Calculated properties

| Formula | Space group | Theory | Result |
|---|---|---|---|
| WMo₂Mn₅B₂ | No. 127 | DFT-r2SCAN | N(EF) 0.64 per eV per atom |
| Tm₃Cu₄Sn₄ | No. 71 | DFT-r2SCAN | σ_abs/V for a small spherical nanoparticle in water at λ = 400–700 nm 12 μm²/μm³; σ_abs/V for a small spherical nanoparticle in water at λ = 700–1350 nm 4.9 μm²/μm³ |
| MgAgAu₂Zn | No. 11 | DFT-r2SCAN | N(EF) 0.24 per eV per atom |
| Ca₃Ni₂Zn₄ | No. 12 | DFT-r2SCAN | elastic stiffness constant C44 18.1 GPa; elastic stiffness constant C55 10.1 GPa; elastic stiffness constant C66 29.8 GPa; elastic stiffness constant C15 2.1 GPa; elastic stiffness constant C25 2.6 GPa; elastic stiffness constant C35 -6.2 GPa |
| K₃CeY₃Se₈ | No. 166 | DFT-HSE06 | calculated Eg (direct) 2.08 eV; calculated band gap in the presence of spin-orbit coupling 1.80 eV; calculated lowest direct energy gap with spin–orbit effects 1.89 eV |
| Y8PtGa2 | C2/m | DFT-r2SCAN | plasma energy ħω_p 1.71 eV; Fermi-surface rms average of vF 2.15 ×10⁵ m/s; bulk resistivity × electron mean free path 38.5 ×10⁻¹⁶ Ω m²; ħω_p,min 1.54 eV; largest principal plasma frequency 1.82 eV; electrical resistivity times electron mean free path (ρ·λ) for transport along the best axis 34.8 ×10⁻¹⁶ Ω m² |
| TiFe2Ir | F-43m | DFT-r2SCAN | average Bader volume of Ti 8.9 Å³; average Bader volume of Fe 11.9 Å³; average Bader volume of Ir 21.0 Å³ |
| Ta₄WRu₃ | No. 139 | DFT-r2SCAN | average imaginary part of the interband relative permittivity (800–2500 nm) 32 |
| Na2CdThS4 | P2/m | DFT-r2SCAN | distance to the convex hull 41 meV atom⁻¹; cohesive energy per atom 4.22 eV atom⁻¹; density 4.64 g/cm³; ΔHf (incl. SOC) -1.600 eV atom⁻¹ |
| BaCoCr₂O₈ | No. 12 | r2SCAN+U | number of 2p electrons per oxygen atom in filled states 4.8; centroid of the occupied O 2p PDOS (E_VBM = 0) -3.08 eV |
| SrNiCuGe₂ | No. 119 | DFT-r2SCAN | average Bader volume of Sr 17.7 Å³; average Bader volume of Ni 15.4 Å³; average Bader volume of Cu 15.0 Å³; average Bader volume of Ge 21.0 Å³ |
| Zn5Ga7 | C2/m | DFT-r2SCAN | number of 3d electrons per zinc atom in filled states 10; centre of gravity of the occupied Zn 3d states with respect to the Fermi energy -7.86 eV; number of 4s electrons per gallium atom in filled states 1.3; centre of gravity of the occupied Ga 4s states with respect to the Fermi energy -5.84 eV; number of 4p electrons per gallium atom in filled states 2.4; centre of gravity of the occupied Ga 4p states with respect to the Fermi energy -4.43 eV |
| MgPt₅Si | No. 123 | DFT-r2SCAN | nearest-neighbour Pt–Si distance 2.44 Å; nearest-neighbour Mg–Pt distance 2.77 Å |
| Yb₂Ni₃B₆ | No. 65 | DFT-r2SCAN | elastic stiffness constant C44 141 GPa; elastic stiffness constant C55 166 GPa; elastic stiffness constant C66 137 GPa |
| ScCrNi4 | F-43m | DFT-r2SCAN | reflectance at a wavelength of 450 nm 51 %; reflectance at a wavelength of 550 nm 60 %; reflectance at a wavelength of 633 nm 62 %; reflectance at a wavelength of 650 nm 64 % |
| Li₂BaV₂O₇ | No. 155 | DFT-r2SCAN | distance to the convex hull 54 meV atom⁻¹; cohesive energy per atom 5.59 eV atom⁻¹; density 2.87 g/cm³ |
| Sr₂MgCu₆Zn | No. 12 | DFT-r2SCAN | resistivity × MFP, worst axis 22.1 ×10⁻¹⁶ Ω m² |
| Ti₃FePt₁₂ | No. 123 | DFT-r2SCAN | total magnetic moment per atom 0.0 μB/atom |
| Ca2AuAl7 | P-4m2 | DFT-r2SCAN | σ_abs/V for a small spherical nanoparticle in water at λ = 400–700 nm 9.9 μm²/μm³; σ_abs/V for a small spherical nanoparticle in water at λ = 700–1350 nm 4.7 μm²/μm³ |
| Pd6Cu5Al | Cmmm | DFT-r2SCAN | bare conduction-electron plasma energy Ep 5.46 eV; minimum Drude plasma frequency over polarization directions 5.33 eV; plasmonic FOM (−Re ε/Im ε) at 633 nm 0.52; solar absorptance at zero transmittance 36 %; visible light transmittance of a 10 nm film 27 %; energy width ΔE of the hyperbolic window 0.00 eV |
| Y₃Cu₈In | No. 160 | DFT-r2SCAN | average Bader charge of Y 1.54 e; average Bader charge of Cu -0.56 e; average Bader charge of In -0.18 e |
| Pd₃Cu | No. 194 | DFT-r2SCAN | m(Pd) 0.14 μ_B |
| MgTiN₂ | No. 166 | r2SCAN shifted to the HSE06 gap | n⊥c (λ = 589 nm) 3.53; refractive index nc at 589 nm 2.91 |
| VIr₂Al₈ | No. 71 | DFT-r2SCAN | DOS at the Fermi level (SOC included) 0.14 per eV per atom; cohesive energy with SOC 4.82 eV atom⁻¹ |
| La₃(TeO₆)(BO₃) | No. 173 | DFT-r2SCAN | ∂Eg/∂p 27.4 meV/GPa; calculated derivative of the band gap with respect to ln V -3.08 eV; calculated slope of the minimum direct gap vs. ln(V/V0) -2.70 eV; bulk modulus −V(∂P/∂V) 113 GPa |
| Mn₃FeCr₂(PO₄)₆ | No. 1 | r2SCAN+U | elastic stiffness constant C11 236 GPa; elastic stiffness constant C12 115 GPa; elastic stiffness constant C13 114 GPa; elastic stiffness constant C22 235 GPa; elastic stiffness constant C23 117 GPa; elastic stiffness constant C33 232 GPa |
| AgCuAl2O4 | P-6m2 | DFT-r2SCAN | Pugh's ratio B/G 2.53; longitudinal sound velocity vL 6.94 km/s; S-wave velocity VS 3.53 km/s; Debye velocity 3.96 km/s; θ_Debye 539 K; minimum lattice contribution to the thermal conductivity 1.6 W/(m·K) |
| CsCuMnCl₅ | No. 15 | r2SCAN+U+rVV10 | distance to the convex hull 92 meV atom⁻¹; density 3.33 g/cm³ |
| Sb₂(PO₄)₃ | No. 148 | DFT-r2SCAN | electron effective mass m* 1.90 m0 |
| Y₄NiSe₃ | No. 65 | DFT-r2SCAN | formation energy from the elements -1.6 eV atom⁻¹ |
| Ca3Mn2Si4O14 | C2/c | r2SCAN+U | total magnetic moment per atom 0.3 μB/atom |
| La₂InN | No. 63 | DFT-r2SCAN | average imaginary part of the interband relative permittivity (800–2500 nm) 22 |